Simulation summary

DFT (LDA) gives a 2D slab of 3R-niobium(IV) sulfide (3-layer slab) a work function of 6.40 eV. rev-vdW-DF2 predicts that the (11-20) surface of Ga3AlN4 (space group P3m1) (4.7 Å film) has an ionization energy of 5.74 eV. optB86b-vdW gives the (110) surface of B2 RhAl (space group Pm-3m) (12.7 Å film) a work function of 5.07 eV. DFT-HSE06 gives Sb4Se3Te3(010) surface (space group C2/m) (slab thickness = 8.3 Å) a theoretical smallest direct gap of 1.441 eV.